{"formula": "LiLa2CuO2Se2", "sg": "No. 129", "xc": "DFT (r2SCAN)", "net magnetization [μ_B/atom]": 0.00}
{"formula": "CuCrO4 (copper(II) chromate)", "sg": "No. 74", "xc": "r2SCAN+U", "net magnetization [μ_B/atom]": 0.00}
{"formula": "Ti6Al2Sn2N3", "sg": "No. 166", "xc": "DFT (r2SCAN)", "net magnetization [μ_B/atom]": 0.00}
{"formula": "Nb5Ge3", "sg": "I4/mcm", "xc": "MS2", "net magnetization [μ_B/atom]": 0.00}
{"formula": "La4IrCu2Si3HI", "sg": "No. 160", "xc": "DFT (r2SCAN)", "net magnetization [μ_B/atom]": 0.03}
{"formula": "ReRuB3", "sg": "P63mc", "xc": "DFT (r2SCAN)", "net magnetization [μ_B/atom]": 0.00}
{"formula": "LuPa3N4", "sg": "No. 129", "xc": "DFT-PBEsol", "net magnetization [μ_B/atom]": 0.00}
{"formula": "ilmenite sodium bismuthate", "xc": "r2SCANh", "net magnetization [μ_B/atom]": 0.00}
{"formula": "SiSe2", "sg": "I-42d", "xc": "DFT (r2SCAN)", "net magnetization [μ_B/atom]": 0.00}
{"formula": "TiSi3O8", "sg": "P2", "xc": "hybrid DFT (HSE06)", "net magnetization [μ_B/atom]": 0.00}
{"formula": "Ba2La8Al2O2N3", "sg": "No. 123", "xc": "DFT (r2SCAN)", "net magnetization [μ_B/atom]": 0.00}
{"formula": "O1-cobalt dioxide", "xc": "DFT (r2SCAN)", "remark": "the magnetic order is undecided", "net magnetization [μ_B/atom]": 0.00}
{"formula": "Mg4Zn2As2Te3", "sg": "No. 119", "xc": "r2SCAN+rVV10", "net magnetization [μ_B/atom]": 0.00}
{"formula": "Tl4Sr8InNb10ReO40", "sg": "No. 83", "xc": "DFT (r2SCAN)", "net magnetization [μ_B/atom]": 0.00}
{"formula": "Ba8Zr3Ta4O24", "sg": "R-3m", "xc": "DFT (r2SCAN)", "net magnetization [μ_B/atom]": 0.00}
{"formula": "TaReO6", "sg": "No. 67", "xc": "DFT (r2SCAN)", "net magnetization [μ_B/atom]": 0.00}
{"formula": "Lu3Bi(BO3)4", "sg": "No. 146", "xc": "DFT (r2SCAN)", "net magnetization [μ_B/atom]": 0.00}
{"formula": "LaHfTaO6", "sg": "No. 19", "xc": "hybrid DFT (HSE06)", "net magnetization [μ_B/atom]": 0.00}
{"formula": "CuAu-ordered In0.5Al0.5As", "sg": "No. 115", "xc": "hybrid DFT (HSE06)", "net magnetization [μ_B/atom]": 0.00}
{"formula": "GdIn17GeSe8S9", "sg": "No. 160", "xc": "r2SCAN+rVV10", "remark": "the magnetic order is undecided", "net magnetization [μ_B/atom]": 0.19}
{"formula": "LaYGe2", "sg": "Pmn21", "xc": "DFT-PBEsol", "net magnetization [μ_B/atom]": 0.00}
{"formula": "RbThZrP3", "sg": "P21/m", "xc": "HSEsol", "net magnetization [μ_B/atom]": 0.00}
{"formula": "RbBaZrNbO6", "sg": "No. 131", "xc": "DFT (r2SCAN)", "net magnetization [μ_B/atom]": 0.00}
{"formula": "Ba2TaF9", "sg": "No. 189", "xc": "DFT (r2SCAN)", "net magnetization [μ_B/atom]": 0.00}
{"formula": "SrTiF6", "sg": "P42/mcm", "xc": "DFT (r2SCAN)", "net magnetization [μ_B/atom]": 0.00}
{"formula": "Y2MgB4O10", "sg": "No. 14", "xc": "DFT (r2SCAN)", "net magnetization [μ_B/atom]": 0.00}
{"formula": "Cs2Ni3C14Bi4", "sg": "No. 175", "xc": "DFT (r2SCAN)", "remark": "the magnetic order is undecided", "net magnetization [μ_B/atom]": 0.08}
{"formula": "Sc2ZrN3", "sg": "No. 164", "xc": "DFT (r2SCAN)", "net magnetization [μ_B/atom]": 0.00}
{"formula": "Ag2HfO3", "sg": "No. 193", "xc": "DFT (r2SCAN)", "net magnetization [μ_B/atom]": 0.00}
{"formula": "NaTi2TaN4", "sg": "No. 194", "xc": "DFT (r2SCAN)", "net magnetization [μ_B/atom]": 0.00}
{"formula": "Co2Be3", "sg": "No. 166", "xc": "DFT (r2SCAN)", "remark": "the magnetic order is undecided", "net magnetization [μ_B/atom]": 0.00}
{"formula": "NaLiCdSiSe4", "sg": "Pc", "xc": "HSE06+D3", "net magnetization [μ_B/atom]": 0.00}